First-principles data

Crystal & Space group & Theory & Result \\
\hline
NiRh6Ga5 & Immm & r²SCAN, with independent particles & imaginary refractive index k of the film at 193 nm 1.73; real part of the film's complex refractive index at 193 nm 2.47; layer thickness d (OD = 3, λ = 193 nm) 60 nm \\
ZnInGeAs3 & Cm & r²SCAN, with independent particles & imaginary refractive index k of the film at 193 nm 2.43; real part of the film's complex refractive index at 193 nm 1.31 \\
USe2Br2 & P-1, no. 2 & r²SCAN+rVV10 with the gap of HSE06, with independent particles & imaginary refractive index k of the film at 193 nm 0.85; real part of the film's complex refractive index at 193 nm 2.54 \\
rhombohedral ordered Mg$_{0.5}$Cd$_{0.5}$Te$_{0.5}$Se$_{0.5}$ & No. 160 & r²SCAN with the gap of HSE06, with independent particles & imaginary refractive index k of the film at 193 nm 1.74; real part of the film's complex refractive index at 193 nm 2.09 \\
triclinic Cu$_{5}$Cr$_{2}$O$_{10}$ & No. 2 & r²SCAN+U with the gap of HSE06, with independent particles & imaginary refractive index k of the film at 193 nm 1.07; real part of the film's complex refractive index at 193 nm 2.07 \\
tsumoite (BiTe) & - & r²SCAN+D4, with independent particles & imaginary refractive index k of the film at 193 nm 1.05; real part of the film's complex refractive index at 193 nm 1.21 \\
orthorhombic Ti$_{3}$Mo$_{3}$B$_{4}$ & No. 38 & r²SCAN, with independent particles & imaginary refractive index k of the film at 193 nm 2.45; real part of the film's complex refractive index at 193 nm 1.79; layer thickness d (OD = 3, λ = 193 nm) 43 nm \\
cubic TiW$_{2}$Re & No. 216 & r²SCAN, with independent particles & imaginary refractive index k of the film at 193 nm 3.34; real part of the film's complex refractive index at 193 nm 1.38; layer thickness d (OD = 3, λ = 193 nm) 32 nm \\
cubic As$_{5}$Se$_{8}$ & No. 216 & r²SCAN+rVV10, with independent particles & imaginary refractive index k of the film at 193 nm 2.07; real part of the film's complex refractive index at 193 nm 0.91; layer thickness d (OD = 3, λ = 193 nm) 55 nm \\
GaPbBi & I4mm & r²SCAN+rVV10, with independent particles & imaginary refractive index k of the film at 193 nm 2.01; real part of the film's complex refractive index at 193 nm 0.37; layer thickness d (OD = 3, λ = 193 nm) 60 nm \\
hexagonal Zr$_{3}$In & No. 194 & r²SCAN, with independent particles & imaginary refractive index k of the film at 193 nm 2.17; real part of the film's complex refractive index at 193 nm 1.91; layer thickness d (OD = 3, λ = 193 nm) 49 nm \\
monoclinic Al$_{3}$BN$_{4}$ & No. 8 & r²SCAN with the gap of HSE06, with independent particles & imaginary refractive index k of the film at 193 nm 0.20; real part of the film's complex refractive index at 193 nm 2.67 \\
orthorhombic BaIrIn$_{6}$ & No. 71 & r²SCAN, with independent particles & imaginary refractive index k of the film at 193 nm 1.86; real part of the film's complex refractive index at 193 nm 0.73 \\
Fe13Co2 & C2/m & r²SCAN, with independent particles & imaginary refractive index k of the film at 193 nm 1.61; real part of the film's complex refractive index at 193 nm 0.82; layer thickness d (OD = 3, λ = 193 nm) 71 nm \\
tetragonal SrCo$_{2}$B$_{2}$ & No. 139 & r²SCAN, with independent particles & imaginary refractive index k of the film at 193 nm 1.33; real part of the film's complex refractive index at 193 nm 1.78; layer thickness d (OD = 3, λ = 193 nm) 81 nm \\
LiLa5Si4ON10 & P1 & r²SCAN with the gap of HSE06, with independent particles & imaginary refractive index k of the film at 193 nm 1.22; real part of the film's complex refractive index at 193 nm 2.46 \\